DFT results

ωB97M-V/SMD//B3LYP-D4 gives the fourth intermediate in the aqueous cleavage of the Ge-O bond of Ge(OGeH3)2(OH)-OGeH3 (a cluster model of GeO2) by acid hydrolysis with H3O⁺ (3 further explicit waters, etchant at 1 mol/L, associative path; at this point: adduct) a Wiberg bond index (WBI) for the Ge-O bond to the departing group of 0.28, a partial charge on the central Ge from IAO population analysis of 1.72 e and a charge of the departing O atom in the intrinsic atomic orbital basis of -0.78 e. ωB97M-V/SMD//B3LYP-D4 gives TS1 (aqueous Ge–O cleavage by OH⁻, Ge(OGeH3)2(OH)-OGeH3 cluster model of GeO2) (3 further explicit waters, etchant at 1 mol/L, associative path; at this point: Ge-O forms and 2 H transfers) a Wiberg bond index (WBI) for the Ge-O bond to the departing group of 0.74, a partial charge on the central Ge from IAO population analysis of 1.69 e, a charge of the departing O atom in the intrinsic atomic orbital basis of -0.94 e and a Wiberg index for the partially formed Ge-O bond of 0.24. ωB97M-V/SMD//B3LYP-D4 gives the first transition state in the aqueous cleavage of the Ge-O bond of Ge(OH)3-OSiH3 (a cluster model of SiGe's oxide) by OH⁻ (1 further explicit water, etchant at 1 mol/L, associative path; at this point: Ge-O forms and 2 H transfers) a Wiberg bond index (WBI) for the Ge-O bond to the departing group of 0.65, a partial charge on the central Ge from IAO population analysis of 1.72 e, a charge of the departing O atom in the intrinsic atomic orbital basis of -1.00 e and a Wiberg index for the partially formed Ge-O bond of 0.21. ωB97M-V/SMD//B3LYP-D4 gives TS2 of Ge-O bond cleavage in the GeO2 model cluster Ge(OH)3-OGe(OH)3 under aqueous acid hydrolysis with H3O⁺ (2 further explicit waters, etchant at 1 mol/L, associative path; at this point: H transfer) a Wiberg bond index (WBI) for the Ge-O bond to the departing group of 0.50, a partial charge on the central Ge from IAO population analysis of 1.75 e and a charge of the departing O atom in the intrinsic atomic orbital basis of -0.84 e. ωB97M-V/SMD//B3LYP-D4 predicts that the fourth transition state in the aqueous cleavage of the Ge-O bond of Ge(OH)F2-OSiH3 (a cluster model of SiGe's oxide) by H2O2 (keeping its O-O bond) (3 further explicit waters, etchant at 1 mol/L, associative path; at this point: H transfer) has a Wiberg bond index (WBI) for the Ge-O bond to the departing group of 0.47, a partial charge on the central Ge from IAO population analysis of 1.76 e and a charge of the departing O atom in the intrinsic atomic orbital basis of -0.88 e.